Calculations on a C atom (in a molecule with no bond to the surface; bonded to 3 F and C) of intact adsorbed CF3COOH on low-cristobalite SiO2 (101) facet carrying trimethylsilyloxy groups at 2.4/nm² and OH at 2.4/nm² (adsorbate coverage of 0.61 per nm²) with PBEsol ΔSCF on r2SCAN+rVV10 geometries (remark: its lab check passed, but had no case like this; one of several forms of this termination; at best metastable, as a reacted form is lower) yield a core-level C 1s binding energy (from the vacuum level of the adsorbate-free surface, calibrated to one measured line) of 297.65 eV.
With ωB97X-D3(BJ), we obtain for gaseous CrCp(NH2) (name: amido(cyclopentadienyl)chromium) a Hirshfeld charge on the Cr atom of 0.44 e, a Hirshfeld charge on the cyclopentadienyl ligand of -0.19 e, a Hirshfeld charge on the amido ligand of -0.26 e, a Hirshfeld spin population on the Cr atom of 3.78, a Hirshfeld spin population on the cyclopentadienyl ligand of 0.19 and a Hirshfeld spin population on the amido ligand of 0.02.